Computed values

## Mo3Al (#223), Sc atom occupying a Mo lattice site (Sc_Mo), Δμi ≤ 0 and vacancy E_f ≥ 0 as the only bounds on the rich limits, no limits from other compounds
r²SCAN results
remark: not checked against measurements
solution energy (Mo-rich, Sc from bulk Sc): 0.52 eV
solution energy (Al-rich, Sc from bulk Sc): 0.18 eV

## Mo2C (Pbcn), Cr on Mo's site
optB86b-vdW on r²SCAN geometries results
remark: not checked against measurements
solution energy (against bulk Cr and bulk Mo): 0.36 eV

## P_i in amorphous Ta4N5, inserted into the largest voids, then relaxed, average over sites
RPBE on r²SCAN geometries results
remark: not checked against measurements; a learned potential made the glass; an estimate, as the glass settled further at some sites
solution energy (against bulk P): 0.12 eV

## ZrSi2 (Cmcm), C trapped at a vacancy of Zr, C next to 3 Si and 1 Zr, including the vacancy's formation, C taken from CH4 with release of H2, removed Zr referred to the pure element
RPBE on rescaled r²SCAN geometries results
remark: not checked against measurements
solution energy (without zero-point energy): 6.27 eV
solution energy (with zero-point energy from r2SCAN): 5.74 eV

## single Mg impurity atom in a borosilicate glass of composition four B to 15 Si, charge state 0, averaged over the lowest-energy site in each cell
DD-PBE0 on r²SCAN geometries results
remark: not checked against measurements; the glass is a bond-switching model
solution energy (against a free Mg atom): -0.31 eV

## interstitial Ag atom in amorphous hydrogenated silicon carbonitride, a-SiCN:H, containing 39 at.% H, charge state 0, averaged over the lowest-energy site in each cell
HSE06 on r²SCAN geometries results
remark: not checked against measurements; the glass is a bond-switching model
solution energy (against a free Ag atom): -0.27 eV

## MgSiO3 in non-crystalline form, one H2O molecule, deepest energy well in a single cell, centered 2.52 Å from the closest atom of the undisturbed matrix, with a closest contact of 1.73 Å between H and O
PBE0-D3(BJ) on r²SCAN+rVV10 geometries results
remark: not checked against measurements; a learned potential made the glass; for the intact gas, which may also react with the glass
solution energy (from the free gas, negative if bound): -1.36 eV

## ZrSiO4 in non-crystalline form, one H2O molecule, deepest energy well in a single cell, centered 2.39 Å from the closest atom of the undisturbed matrix, with a closest contact of 2.00 Å between H and O
r²SCAN+rVV10 results
remark: not checked against measurements; a learned potential made the glass; bonds of the glass change; for the intact gas, which may also react with the glass
solution energy (from the free gas, negative if bound): -1.12 eV
zero-point correction to the solution energy: 0.11 eV

## Ni_i in amorphous Nb2O5, q = +1, EF = Eg/2 above the VBM, average of the lowest-energy sites of all cells
PBEsol on r²SCAN geometries results
remark: not checked against measurements; a learned potential made the glass; an electronic state is unsure; the glass settled further in some cells
solution energy (against bulk Ni): 0.76 eV
solution energy (against a free Ni atom): -4.70 eV

## Ti3SiC2 (P63/mmc), Zr on Si's site
RPBE on r²SCAN geometries results
remark: not checked against measurements
solution energy (against bulk Zr and bulk Si): 1.49 eV

## TiC (#225), Na atom occupying a Ti lattice site (Na_Ti)
RPBE on r²SCAN geometries results
remark: not checked against measurements
solution energy (against bulk Na and bulk Ti): 7.62 eV

## TaB2 (#191), Cr in an interstitial position (Cr_i)
PBEsol on r²SCAN geometries results
remark: not checked against measurements; it pushes an atom of B off its site
solution energy (against bulk Cr): 6.71 eV

## Li_i in amorphous Ir45Ta55, inserted into the largest voids, then relaxed, average over sites
PBEsol on r²SCAN geometries results
remark: not checked against measurements; a learned potential made the glass
solution energy (against bulk Li): 0.31 eV

## HfN (Fm-3m), Br trapped at a vacancy of Hf, Br next to 6 N and 4 Hf, including the vacancy's formation, Br taken from Br2 gas, removed Hf referred to the pure element
r²SCAN+rVV10 on rescaled r²SCAN geometries results
remark: not checked against measurements
solution energy (without zero-point energy): 6.29 eV
solution energy (with zero-point energy from r2SCAN): 6.32 eV

## Ti5Si3 (#193), Os in an interstitial position (Os_i)
optB86b-vdW on r²SCAN geometries results
remark: not checked against measurements; a lower, disordered structure isn't counted
solution energy (against bulk Os): 1.67 eV

## AuAl2 (#225), Si atom occupying an Al lattice site (Si_Al)
PBEsol on r²SCAN geometries results
remark: not checked against measurements
solution energy (against bulk Si and bulk Al): 0.75 eV